Formula  Space group  System  Theory  Surface energy γ [J m-2]
monoclinic V4CsO10  C2/m, monoclinic  (001) slab  r²SCAN  0.24
rhombohedral ThLaC2  R-3m, rhombohedral  (02-21) slab  r²SCAN+rVV10  0.61
CuMg4O5  Pnnm  (310) surface  r²SCAN+U  1.09
orthorhombic CuSrO2  -  (101) slab  r²SCAN+U+rVV10  1.02
Pt2Ga3  R-3m  (0001) surface  r²SCAN+rVV10  0.58
tetragonal OsNdGeSi2  I4mm, tetragonal  (105) slab  r²SCAN  1.48
PdTi7Si16O46(O2)  P2  (110) surface  r²SCAN  0.76
orthorhombic AlLaBr6  Pnna, orthorhombic  (100) slab  r²SCAN  0.08